Calculations on MoO₂I₂(ads) on Mo(110) with optB88-vdW//rev-vdW-DF2 (remark: the same calculation in rev-vdW-DF2 missed its lab check on binding energies) yield a harmonic free energy of adsorption at 10 Pa (200 °C) of -4.66 eV, a harmonic free energy of adsorption at 10 Pa (300 °C) of -4.36 eV and a harmonic free energy of adsorption at 10 Pa (400 °C) of -4.06 eV.

Calculations on CH3CH2CHCH2 adsorbed on Ru(0001) with optB88-vdW//rev-vdW-DF2 (remark: the same calculation in rev-vdW-DF2 missed its lab check on binding energies) yield a harmonic free energy of adsorption at 10 Pa (200 °C) of -0.19 eV, a harmonic free energy of adsorption at 10 Pa (300 °C) of 0.09 eV and a harmonic free energy of adsorption at 10 Pa (400 °C) of 0.36 eV.

Calculations on MoO₂I₂(ads) on Si-terminated MoSi₂(112), tetragonal phase with optB88-vdW//rev-vdW-DF2 (remark: the same calculation in rev-vdW-DF2 missed its lab check on binding energies; the surface itself rearranges; some starts fell apart, so it may be short-lived) yield a harmonic free energy of adsorption at 10 Pa (200 °C) of -1.81 eV, a harmonic free energy of adsorption at 10 Pa (300 °C) of -1.51 eV and a harmonic free energy of adsorption at 10 Pa (400 °C) of -1.22 eV.

Calculations on AlCl₃(ads) on Rh(111) with RPBE//rev-vdW-DF2 (remark: the same calculation in rev-vdW-DF2 missed its lab check on binding energies; some starts fell apart, so it may be short-lived) yield a harmonic free energy of adsorption at 10 Pa (200 °C) of 0.30 eV, a harmonic free energy of adsorption at 10 Pa (300 °C) of 0.55 eV and a harmonic free energy of adsorption at 10 Pa (400 °C) of 0.79 eV.

Calculations on adsorbed CH₃F on the Si termination of C49-TiSi₂(021) (indexed with a < c < b) with rev-vdW-DF2 (remark: this method missed its lab check on binding energies) yield a harmonic free energy of adsorption at 10 Pa (200 °C) of 0.77 eV, a harmonic free energy of adsorption at 10 Pa (300 °C) of 0.95 eV and a harmonic free energy of adsorption at 10 Pa (400 °C) of 1.14 eV.

Calculations on NO(ads) on Ir(111) with rev-vdW-DF2 (remark: this method missed its lab check on binding energies) yield a harmonic free energy of adsorption at 10 Pa (200 °C) of -0.99 eV, a harmonic free energy of adsorption at 10 Pa (300 °C) of -0.74 eV and a harmonic free energy of adsorption at 10 Pa (400 °C) of -0.49 eV.

With RPBE//rev-vdW-DF2, we obtain for Al(N(CH₃)₂)Br₂ adsorbate on Al₃Sc(111) with mixed Al/Sc termination (remark: the same calculation in rev-vdW-DF2 missed its lab check on binding energies) a harmonic free energy of adsorption at 10 Pa (200 °C) of 0.65 eV, a harmonic free energy of adsorption at 10 Pa (300 °C) of 0.94 eV and a harmonic free energy of adsorption at 10 Pa (400 °C) of 1.23 eV.